crystal, case, method, lowest Wiberg bond order from Sn to the ligand's phenolic O, highest Wiberg bond order from Sn to the ligand's phenolic O, smallest Wiberg bond order among the Sn–OH bonds, largest Wiberg index between tin and any coordinated OH⁻
Sn(C6H4O2)(OH)2²⁻ (aq), "distorted seesaw, singlet, ligand bound by 2 phenolic O; ligand, in any protonation state: catecholate", ωB97M-V/SMD//B3LYP-D4 with no outer waters, 0.30, 0.46, 0.46, 0.54